compound	case	functional	shortest Ti(adsorbate)-Cu(surface) bond length [Å]	shortest N(adsorbate)-Cu(surface) bond length [Å]	maximum adsorption-induced Ti–N bond length change [Å]	maximum adsorption-induced C–N bond length change [Å]
Ti(NMe2)4 adsorbed on clean Cu(100)	coverage 0.99 per nm², intact	r2SCAN+rVV10	2.75	2.10	0.113	0.026